{"formula": "N_O in amorphous In-Ga-Zn-O (In:Ga:Zn = 4:1:1)", "case": "mean of 3 replaced O sites, each bonded to 3 In", "xc": "HSE", "remark": "a learned potential made the glass; not checked against measurements, and a related check on crystals missed", "(-1/+1) transition level above the valence band [eV]": 1.85}
{"formula": "B at interstitial positions of the Σ5 (210)[001] symmetric tilt grain boundary in fcc Cu", "case": "one boron atom for every 0.14 nm² of grain boundary, elongated normal to it at 0 K with transverse dimensions constrained, 30-site bicrystal of least width 3.6 Å, boundaries separated by 12 Å, strain based on the clean bicrystal's length, positive values tensile", "xc": "r²SCAN", "σ_n at ε = 18% [GPa]": 19.7, "σ_n at ε = 21% [GPa]": 20.7, "σ_n at ε = 24% [GPa]": 21.3, "σ_n at ε = 25.5% [GPa]": 21.6, "σ_n at ε = 26.25% [GPa]": 21.6}
{"formula": "Si(100)-(2×1) with Cl-saturated dimers (1 Cl on each dimer Si)", "case": "one impact of a neutral 25 eV Cl atom, along the normal, straight-in line passing 1.91 Å from Si (z = −1.2 Å) and 0.14 Å from Si (z = −2.5 Å), z from the top, slab at 0 K, depth convention positive below the host's highest atom", "xc": "r²SCAN molecular dynamics", "remark": "one trajectory, not a mean", "kinetic energy carried by the projectile 33.3 fs into the trajectory [eV]": 25.40, "kinetic energy carried by the projectile 38.6 fs into the trajectory [eV]": 25.27, "kinetic energy carried by the projectile 51.7 fs into the trajectory [eV]": 6.16, "kinetic energy carried by the projectile 90.5 fs into the trajectory [eV]": 0.25, "kinetic energy carried by the projectile 257.4 fs into the trajectory [eV]": 0.05, "kinetic energy carried by the projectile 383.4 fs into the trajectory [eV]": 0.66}
{"formula": "clean (010) surface of β-Ga2O3", "case": "surface Ga atom (bonded to 5 O; 1.7 Å below the adsorbate-free surface's top heavy atom) beside reacted HCl (split into Cl (on Ga) and H (on O)), surface concentration Γ = 0.73 nm⁻²", "xc": "r²SCAN ΔSCF on r²SCAN+rVV10 geometries", "remark": "its lab check passed, but had no case like this; the surface is metastable, as it has a lower form; other products may be lower", "ΔBE(Ga 2p3/2) vs. the substrate peak [eV]": 0.08, "initial-state component of the Ga 2p3/2 binding energy shift with respect to the substrate line [eV]": 0.08, "core-hole screening contribution to the Ga 2p3/2 BE shift relative to the substrate signal [eV]": 0.00}
{"formula": "aqueous [In(C5H8NO2)(H2O)4]²⁺ ion", "case": "octahedral, singlet, ligand bound by 1 amine N and 1 carboxyl O; ligand, in any protonation state: L-prolinate", "xc": "B3LYP-D4/C-PCM with no outer waters", "O-H bond distance (most positive H) [Å]": 0.974, "vibrational ZPE [kJ mol⁻¹]": 615.1, "CN_In": 6}
{"formula": "bixbyite In2O3", "sg": "Ia-3", "case": "nitrogen–titanium complex (N_O–Ti_In), charge +1, spin 1/2, on the In site with 6 O at a mean 2.19 Å, about C1 symmetry, nucleus: In with 5 O at 2.18 to 2.21 Å and 1 N at 2.28 Å, 2.28 Å from the atom with the most spin", "xc": "HSE", "remark": "this charge is never the stable one; the isotropic part lacks core polarization", "indium-115 isotropic HFC constant [MHz]": -122, "¹¹⁵In dipolar hyperfine coupling T (A∥ = A_iso + 2T) [MHz]": 2.07}
{"formula": "monoclinic TaS3", "sg": "C2/m", "case": "r2SCAN-relaxed structure, b < c < a", "xc": "r²SCAN", "remark": "without dispersion, so weakly bound layers or chains may lie too far apart", "ρ·λ (constant-MFP model, with ρ taken as 3/Tr σ) [×10⁻¹⁶ Ω m²]": 69.2}
{"formula": "second transition state in the aqueous cleavage of the Si-N bond of Si(OPO(OH)2)(OH)2-NHSiH3 (a cluster model of nitride in phosphoric acid) by HF with HCl", "case": "3 further explicit waters, etchant at 1 mol/L, its parts already together, associative path; at this point: Si-N breaks", "xc": "ωB97M-V/SMD//B3LYP-D4", "Si-N Wiberg bond order (bond to the leaving group)": 0.19, "intrinsic atomic orbital partial charge on the central silicon atom [e]": 1.96, "leaving-nitrogen IAO charge [e]": -0.98}
{"formula": "alpha-quartz SiO2", "case": "aluminum–arsenic complex (Al_Si–As_Si), lowest-energy structure taken separately for each charge", "xc": "DD-r²SCAN", "remark": "not checked against measurements", "lowest eigenvalue of the elastic dipole tensor in charge state 0 (positive for lattice expansion) [eV]": -1.1, "intermediate principal elastic dipole component, charge 0 (sign convention: positive = expansive) [eV]": 1.1, "maximum eigenvalue of the elastic dipole tensor P_ij for q = 0 (positive = expansive) [eV]": 3.0}
{"formula": "gas-phase ligand exchange Co(tmeda)Cl2 + AlI3 → Co(tmeda)ClI + AlClI2", "case": "tmeda: tetramethylethylenediamine", "xc": "collision theory for hard spheres 5 Å across", "remark": "not checked against measurements; no saddle was found, and the real rate may be far lower", "log10 of an upper limit on the rate constant (cm³ molecule⁻¹ s⁻¹) at 100 °C in the high-pressure limit": -9.7, "log10 of an upper limit on the rate constant (cm³ molecule⁻¹ s⁻¹) at 200 °C in the high-pressure limit": -9.7, "log10 of an upper limit on the rate constant (cm³ molecule⁻¹ s⁻¹) at 300 °C in the high-pressure limit": -9.7, "log10 of an upper limit on the rate constant (cm³ molecule⁻¹ s⁻¹) at 400 °C in the high-pressure limit": -9.6}
{"formula": "hexagonal TaSi2", "sg": "P6222", "case": "iridium diffusing by the vacancy mechanism, Ta-site substitutional–vacancy pair, vacancy also on the Ta site", "xc": "RPBE on r²SCAN geometries", "remark": "the same calculation in r2SCAN missed its lab check; an upper bound; a lower path may be missing", "activation energy of diffusion at a fixed vacancy concentration [eV]": 5.19}
{"formula": "amorphous In-Ga-Zn oxide (In:Ga:Zn = 3:1:1)", "case": "O atom (bonded to 2 In and 1 Ga at 1.83 to 2.35 Å), defect-free, quenched sample 7", "xc": "LAK on r²SCAN geometries", "remark": "such values missed their lab check; a learned potential made the glass", "NQCC C_Q for ¹⁷O [MHz]": 5.40}
{"formula": "α-Al2O3", "case": "germanium–silicon complex (Ge_Al–Si_Al), charge -1, spin 1/2, about C3 symmetry, nucleus: Al with 6 O at 1.87 to 2.07 Å, 2.87 Å from the atom with the most spin", "xc": "PBEsol on HSE06 geometries", "remark": "this charge is never the stable one; the isotropic part lacks core polarization", "a_iso(²⁷Al) [MHz]": 64.5, "axial part b of the aluminum-27 hyperfine interaction (A∥ = A_iso + 2b) [MHz]": 5.62}
{"formula": "Ca/Ta co-doped tetragonal HfO2 (P42/nmc) with 3.12% Ca and 6.25% Ta on the cation sites", "case": "σ = 0, single SQS configuration, Hf29Ta2CaO64", "xc": "LDA", "remark": "the same calculation in r2SCAN+rVV10 missed its lab check; the tetragonal cell is distorted, and is tetragonal only on average", "total energy relative to the ferroelectric orthorhombic phase (Pca21) [meV per formula unit]": 47.5}
{"formula": "monoclinic ZrO2", "sg": "P21/c", "case": "Cl on O's site next to Sr on Zr's site, charge +3, on the O site with 3 Zr at 2.05 to 2.16 Å", "xc": "r²SCAN", "atoms-in-molecules (AIM) charge of one zirconium atom 3.4 Å from the defect's center [e]": 2.62, "atoms-in-molecules (AIM) charge of one zirconium atom 3.5 Å from the defect's center [e]": 2.62, "atoms-in-molecules (AIM) charge of one zirconium atom 3.8 Å from the defect's center [e]": 2.62, "mean QTAIM charge q(O) of 2 atoms 3.9 Å from the centre of the defect [e]": -1.17, "atoms-in-molecules (AIM) charge of one oxygen atom 4.7 Å from the defect's center [e]": -1.34, "atoms-in-molecules (AIM) charge of one oxygen atom 5.7 Å from the defect's center [e]": -1.33}
{"formula": "solid Os(C7H7O)(C5H5) (C7H7O has SMILES CC([O-])=C1C=CC=C1)", "case": "molecular crystal, space group P21/c, 4 formula units per primitive cell, hypothetical packing copied from the Ru analogue", "xc": "r²SCAN-D4//rev-vdW-DF2", "remark": "the same calculation in rev-vdW-DF2 missed its lab check on differences between like compounds; melting and decomposition are ignored; this method overstates metal-organics' vapor pressures, on average over tenfold", "log10(p_vap/Pa) at 25 °C": -1.2, "log10(p_vap/Pa) at 75 °C": 1.4, "log10(p_vap/Pa) at 125 °C": 3.2, "log10(p_vap/Pa) at 175 °C": 4.7, "sublimation temperature at 1 Torr vapor pressure [K]": 367}